Computed values

According to r2SCAN, BaAg2As2 [I4/mmm, No. 139] has a formation energy of -0.59 eV per atom.

According to vdW-DF-cx, SrNiCu2 [R3m, No. 160] has a mean density of states in a window of roughly ±0.4 eV centred on EF of 0.535 states/eV per atom.

At the WC level, WRh2 [Cmcm, No. 63] shows a mean density of states in a window of roughly ±0.4 eV centred on EF of 0.736 states/eV per atom.

According to vdW-DF-C09, Pd2Al [I4/mcm] has a mean density of states in a window of roughly ±0.4 eV centred on EF of 0.366 states/eV per atom.

At the rMS-RPBEl level, TaTiSi [P4/mbm] (1 + 1 superlattice) shows a calculated E_gap of 0.00 eV.

At the PBEsol level, TlInSb4 [P6/mmm, No. 191] (1/1 SL) shows a mean density of states in a window of roughly ±0.4 eV centred on EF of 0.481 states/eV per atom.

At the r2SCAN+rVV10 level, a two-dimensional structure of Ta2CSeTe (bilayer, parallel stacking, Te over Ta) shows a mean density of states in a window of roughly ±0.2 eV centred on EF of 0.176 states/eV per atom.

According to PBEsol, GdNiGe [P63/mmc, No. 194] has a lattice parameter along the a axis of 4.166 Å, a unit cell dimension c of 7.210 Å, a crystal density of 8.845 g cm⁻³, a nearest-neighbor distance averaged over all atoms of 2.605 Å and an average distance d_avg from Ge to the 3 nearest atoms of 2.405 Å.

According to r2SCAN, Pt4Ag2InGa [P4/mmm] (2 + 2 superlattice) has a mean density of states in a window of roughly ±0.4 eV centred on EF of 0.271 states/eV per atom.

At the r2SCAN level, InGa2As2Sb [Imm2, No. 44] shows a formation energy of -0.33 eV per atom.

According to SevenNet-0 (machine-learned potential), Sc4RuCu2Ga [R-3m, No. 166] has a formation energy of -0.51 eV per atom.

At the PBEsol level, W2CoNi [I4/mmm, No. 139] shows a C12 of 291.6 GPa, a C13 of 206.6 GPa, a C33 of 423.9 GPa, a C44 of 182.3 GPa, a highest zone-center phonon frequency of the computed cell of 236.3 cm-1 and a Poisson's ratio from the Hill-averaged bulk and shear moduli of 0.309.